{"compound": "Zn₂PtCo", "space_group": "P4/mmm", "method": "r2SCAN", "lattice constant a [Å]": 3.836, "lattice constant c [Å]": 3.621}
{"compound": "Fe6Pt2PdNi", "space_group": "P4mm", "method": "r2SCAN", "lattice constant a [Å]": 2.724, "lattice constant c [Å]": 17.56}
{"compound": "InSn₂SbSe₅", "space_group": "P2₁", "system": "tin-site bismuth (2-fold site), 1-in-8 replacement", "method": "r²SCAN+rVV10", "lattice constant a [Å]": 4.132, "lattice constant b [Å]": 12.81, "lattice constant c [Å]": 9.594, "mean distance from the doped site to its 2 nearest neighbours [Å]": 2.854, "change in volume per atom [%]": 0.601}
{"compound": "La₅P₄S", "space_group": "I4/mmm", "method": "r2SCAN", "lattice constant a [Å]": 4.266, "lattice constant c [Å]": 30.17, "density [g/cm³]": 5.145, "mean distance to the nearest neighbour [Å]": 2.972, "shortest distance between two atoms [Å]": 2.947}
{"compound": "MgCd2STe2", "space_group": "Cm", "system": "V substituting for Cd (site 3 of 4), 1 in 12", "method": "HSE06", "lattice constant a [Å]": 16.36, "lattice constant b [Å]": 4.443, "lattice constant c [Å]": 10.61, "mean distance from the doped site to its 4 nearest neighbours [Å]": 2.741, "change in volume per atom [%]": -0.460}
{"compound": "InAgIrMg", "space_group": "F4̄3m", "method": "r2SCAN", "lattice constant a [Å]": 6.485}
{"compound": "AuLa₂LiO₂Te₂", "space_group": "P4̄m2", "system": "oxygen-site sulfur (site 2 of 2), 1-in-8 replacement", "method": "r2SCAN", "lattice constant a [Å]": 4.304, "lattice constant c [Å]": 9.694, "mean distance from the doped site to its 4 nearest neighbours [Å]": 2.673, "change in volume per atom [%]": 3.110}
{"compound": "Ga₄P₃As", "space_group": "Pm", "method": "r2SCAN", "lattice constant a [Å]": 6.726, "lattice constant b [Å]": 3.881, "lattice constant c [Å]": 6.813}
{"compound": "Sn2Ge3SeTe4", "space_group": "Cm", "method": "r²SCAN+rVV10", "lattice constant a [Å]": 7.332, "lattice constant b [Å]": 4.233, "lattice constant c [Å]": 18.32}
{"compound": "SnGe6Si", "space_group": "Pm", "system": "In substituting for Sn, 1 in 4", "method": "r2SCAN", "lattice constant a [Å]": 7.068, "lattice constant b [Å]": 4.043, "lattice constant c [Å]": 7.085, "mean distance from the doped site to its 4 nearest neighbours [Å]": 2.567, "change in volume per atom [%]": -0.353}
{"compound": "In₅As₄Sb", "space_group": "Imm2", "method": "r2SCAN", "lattice constant a [Å]": 4.386, "lattice constant b [Å]": 21.93, "lattice constant c [Å]": 6.190, "density [g/cm³]": 5.554, "mean distance to the nearest neighbour [Å]": 2.662, "shortest distance between two atoms [Å]": 2.643}
{"compound": "AlNb₄GeC₂", "space_group": "P6̄m2", "system": "germanium-site bismuth, 11.1% Bi-doped", "method": "r2SCAN", "lattice constant a [Å]": 3.180, "lattice constant c [Å]": 13.32, "mean distance from the doped site to its 6 nearest neighbours [Å]": 2.817, "change in volume per atom [%]": 0.914}
{"compound": "SnInCu₆", "space_group": "P6̄m2", "method": "r2SCAN", "lattice constant a [Å]": 5.467, "lattice constant c [Å]": 4.306}
{"compound": "W₄NbSi₁₀", "space_group": "I4/mmm", "system": "silicon-site arsenic (site 3 of 5), 10% As-doped", "method": "r2SCAN", "lattice constant a [Å]": 3.236, "lattice constant c [Å]": 39.75, "mean distance from the doped site to its 10 nearest neighbours [Å]": 2.693, "change in volume per atom [%]": 1.730}
{"compound": "VZr₆Te₂", "space_group": "P6̄2m", "system": "tellurium-site bromine, 25% Br-doped", "method": "r2SCAN", "lattice constant a [Å]": 7.785, "lattice constant c [Å]": 3.673, "mean distance from the doped site to its 9 nearest neighbours [Å]": 3.003, "change in volume per atom [%]": -1.290}
{"compound": "MnSc₂MgO₆", "space_group": "R3̄", "method": "HSE06", "lattice constant a [Å]": 5.259, "lattice constant c [Å]": 13.19, "density [g/cm³]": 4.182, "mean distance to the nearest neighbour [Å]": 1.941, "shortest distance between two atoms [Å]": 1.891}
{"compound": "SrCoNiP2", "space_group": "I-4m2", "method": "PBEsol", "lattice constant a [Å]": 3.798, "lattice constant c [Å]": 11.13, "density [g/cm³]": 5.526, "mean distance to the nearest neighbour [Å]": 2.397, "shortest distance between two atoms [Å]": 2.206}
{"compound": "GaIn₃Sc₂N₆", "space_group": "Cm", "method": "r2SCAN", "lattice constant a [Å]": 10.14, "lattice constant b [Å]": 4.576, "lattice constant c [Å]": 6.385}
{"compound": "Al₃Pd", "space_group": "P2₁/m", "system": "aluminum-site silicon (3-fold site), 1-in-36 replacement", "method": "PBEsol", "lattice constant a [Å]": 3.239, "lattice constant b [Å]": 8.245, "lattice constant c [Å]": 4.905, "mean distance from the doped site to its 3 nearest neighbours [Å]": 2.601, "change in volume per atom [%]": -0.109}
{"compound": "Bi₃Y₈SbTe₄", "space_group": "R3̄m", "system": "tellurium-site sulfur (site 1 of 2), 1-in-8 replacement", "method": "r2SCAN", "lattice constant a [Å]": 8.783, "lattice constant c [Å]": 21.37, "mean distance from the doped site to its 6 nearest neighbours [Å]": 2.938, "change in volume per atom [%]": -1.818}
{"compound": "Ir₂Hf₂Ca", "space_group": "I4/mmm", "system": "hafnium-site zirconium, 1-in-10 replacement", "method": "r2SCAN", "lattice constant a [Å]": 4.451, "lattice constant c [Å]": 11.10, "mean distance from the doped site to its 4 nearest neighbours [Å]": 2.685, "change in volume per atom [%]": 0.215}
{"compound": "Mg3Hg2STe4", "space_group": "Cm", "method": "PBEsol", "lattice constant a [Å]": 7.752, "lattice constant b [Å]": 4.494, "lattice constant c [Å]": 18.38, "density [g/cm³]": 5.323, "mean distance to the nearest neighbour [Å]": 2.695, "mean distance from Hg to its 4 nearest neighbours [Å]": 2.747}
{"compound": "SnGeS₂Se₂", "space_group": "P2₁/m", "method": "r²SCAN+rVV10", "lattice constant a [Å]": 6.298, "lattice constant b [Å]": 3.634, "lattice constant c [Å]": 12.08}
{"compound": "PdZrTe₄", "space_group": "P3̄m1", "method": "r²SCAN+rVV10", "lattice constant a [Å]": 4.007, "lattice constant c [Å]": 12.12}